Simulation summary

V2ZnCu [P4mm, #99] (constrained to the V2AuCu lattice) was studied in r²SCAN, where its electron-phonon resistivity at 300 K equals 45.2 μΩ-cm.

Within PBEsol, YPd4Ag [F-43m, #216] is found to have an electron-phonon resistivity at 300 K of 23.5 μΩ-cm.

Within r²SCAN, ZrNbAlC [P-6m2, #187] is found to have an electron-phonon resistivity at 300 K of 39.8 μΩ-cm.

YLaIrZn [F-43m, #216] was studied in r²SCAN, where its electron-phonon resistivity at 300 K equals 26.9 μΩ-cm.

Ta2V3C2N3 [P-6m2, #187] was studied in PBEsol, where its electron-phonon resistivity at 300 K equals 42.1 μΩ-cm.

Ti2Ta5Mo [I4/mmm, #139] was studied in PBEsol, where its electron-phonon resistivity at 300 K equals 28.8 μΩ-cm.

Au3Li [Pm-3m, #221] was studied in PBEsol, where its electron-phonon resistivity at 300 K equals 7.7 μΩ-cm.

Within PBEsol, face-centered cubic Ag (+1.5% (110) biaxial strain, out-of-plane dimension fixed) is found to have an electron-phonon resistivity at 300 K of 1.8 μΩ-cm. Measurements on unstrained Ag (Fm-3m) find a resistivity of 1.6 μΩ cm (300 K).

HfAg2In [Fm-3m, #225] was studied in r²SCAN (remark: doubtful: two programs disagree under PBEsol), where its electron-phonon resistivity at 300 K equals 18.8 μΩ-cm.

Within PBEsol, YTaN2 [R-3m, #166] is found to have an electron-phonon resistivity at 300 K of 35.2 μΩ-cm.

CaCdCu [P4/nmm] was studied in PBEsol, where its electron-phonon resistivity at 300 K equals 10.0 μΩ-cm.

Within PBEsol, Y3InN [Pm-3m, #221] (+0.75% (001) biaxial strain) is found to have an electron-phonon resistivity at 300 K of 23.4 μΩ-cm.

Within PBEsol, Nb2HfC3 [Immm, #71] is found to have an electron-phonon resistivity at 300 K of 18.9 μΩ-cm.

HfTi2In [Pmmm, #47] was studied in PBEsol, where its electron-phonon resistivity at 300 K equals 53.7 μΩ-cm.

HfZrGa [P63/mmc, #194] was studied in PBEsol, where its electron-phonon resistivity at 300 K equals 49.3 μΩ-cm.

Within r²SCAN, LaPdGaAl [R3m, #160] is found to have an electron-phonon resistivity at 300 K of 32.6 μΩ-cm.